Formula, Symmetry, System, Functional, Remark, Formation energy [eV per atom], experimental value
SrAg3Ga, #107, -, LDA, doubtful: it includes the strain energy of another functional's geometry, -0.22, -
Ta2S, -, two-dimensional structure, r²SCAN, -, -0.65, -
Mg4GaSn5, #123, -, PET-OMat-S (machine-learned potential), -, -0.09, -
Ag2Sn3Se8, C2/m, -, HSE, doubtful: it includes the strain energy of another functional's geometry, -0.19, -
MgAgGaSe3, #8, -, LDA, -, -0.65, -
TiSiGe, Fdd2, -, r²SCAN, -, -0.43, -
Y2Mn2Ga2B, #12, -, r²SCAN, -, -0.28, -
Ga4AlP4Sb, #8, -, r²SCAN, -, -0.46, -
ordered W0.5Mo0.5Si, #99, -, MS-PBEl, doubtful: it includes the strain energy of another functional's geometry, -0.28, -
Mg2Mo3O8, #186, -, optB88-vdW, doubtful: it includes the strain energy of another functional's geometry, -2.50, -
ZrInSb2, #38, -, r2SCAN+SOC, -, -0.43, -
Hf3SiO8, Immm, -, HSE, doubtful: it includes the strain energy of another functional's geometry, -3.38, -
AgMnO4, #14, -, r²SCAN, -, -1.00, -
ordered VCl1.5Br1.5, #189, -, r2SCAN+rVV10, doubtful: it includes the strain energy of another functional's geometry, -1.49, -
Ba4MnNi3As4N2, #1, -, GGA-PBEsol, -, -0.76, -
rhombohedral LaAlO3, -, -, MACE-MPA-0 (machine-learned potential), -, -3.47, "formation enthalpy = -1801.6 kJ/mol (perovskite, 298 K)"
SrNiCuSi, P-6m2, -, GAM, doubtful: it includes the strain energy of another functional's geometry, -0.18, -
Ta2CoIrGe2, #35, -, r²SCAN, -, -0.22, -
Rb2AgBr3Cl, Amm2, -, GGA-PBEsol, -, -1.27, -
Cs3AgO, #194, -, vdW-DF-cx, -, -0.85, -
LaYSc2Zn2In2, P-4m2, -, PBEsol+SOC, doubtful: it includes the strain energy of another functional's geometry, -0.35, -
TiPtNiZn, #119, -, GGA-PBEsol, -, -0.65, -
Co7Cu, #166, -, r2SCAN+rVV10, doubtful: it includes the strain energy of another functional's geometry, 0.01, -
ordered Sc0.5In0.5N, #26, -, LDA, doubtful: it includes the strain energy of another functional's geometry, -1.05, -